First-principles data

| Formula | Space group | Case | Theory | Result |
|---|---|---|---|---|
| MoRu$_3$Si$_2$ | - | (110) film, about 8 Å thick (on the ordered crystal's own axes), with Pt for the outermost Ru | DFT (r2SCAN) | DOS within ~0.2 eV of E$_F$ 0.493 states/eV per atom |
| Sc$_5$As$_4$Se(1 1 0) slab | I4/m | 6.0 Å film | DFT-LDA | E$_{vac}$ − E$_F$ 4.0 eV |